{"compound": "Nb4Co4Sn3Pb", "space_group": "P-43m", "system": "Bi substituting for Sn, 1 in 6", "method": "DFT-PBEsol", "a [Å]": 5.928, "avg. dopant–NN distance (4 neighbors) [Å]": 2.577, "relative change in mean atomic volume [%]": 0.799}
{"compound": "tetragonal PdNi", "space_group": "P4mm, #99", "method": "DFT-PBEsol", "density of states within about 0.4 eV of the Fermi energy [states/eV per atom]": 1.469, "largest local magnetic moment (spin contribution) [μB]": 0.787}
{"compound": "tetragonal NiRuSi4", "space_group": "P4/mmm, #123", "method": "DFT-PBE", "a [Å]": 3.886, "unit cell dimension c [Å]": 5.667}
{"compound": "HfZr", "space_group": "P-6m2", "system": "(11-20) surface, 9.5 Å film", "method": "PET-OMat-S (machine-learned potential)", "E_surf [J m-2]": 1.75}
{"compound": "trigonal ordered In0.5Ga0.5Se", "space_group": "P-3m1, #164", "system": "atomically thin sheet, 2 monolayers", "method": "PET-OMat-S+D3(BJ) (machine-learned potential)", "cleaving energy [J m-2]": 0.28}
{"compound": "orthorhombic Ni2CoSi6", "space_group": "Immm, #71", "system": "(100) surface, 3.8 Å thin film", "method": "DFT-PBEsol", "E_surf [J m-2]": 1.65}
{"compound": "trigonal SnSi5", "space_group": "P3m1, #156", "system": "(11-20) surface, d_slab = 8.0 Å, hydrogen termination", "method": "HSE06@PBE", "theoretical bandgap energy [eV]": 1.79}
{"compound": "Pt2GeSi", "space_group": "P21", "method": "PET-MAD-S 1.6 (machine-learned potential)", "remark": "doubtful", "mean atomic volume [Å^3/atom]": 15.7}
{"compound": "GeSiO4", "space_group": "Cmmm", "method": "rSCAN", "mean atomic volume [Å^3/atom]": 8.6}
{"compound": "GeBiSbSe4", "space_group": "R3m", "method": "HSEsol", "remark": "doubtful: the step to a band edge, which was taken from another method's bands, may not hold here", "theoretical bandgap energy [eV]": 0.29}
{"compound": "rhombohedral NbTaLi2O6", "space_group": "R3, #146", "system": "V_Li× (site 1 of 2), 40-atom simulation cell", "method": "DFT-r2SCAN", "mean outward relaxation of the nearest neighbours around the defect [Å]": 0.112, "maximum change in position of a host atom [Å]": 0.151}
{"compound": "monoclinic ordered Hf0.8Zr0.2C", "space_group": "C2/m, #12", "method": "DFT-PBEsol", "density of states within about 0.2 eV of the Fermi energy [states/eV per atom]": 0.146}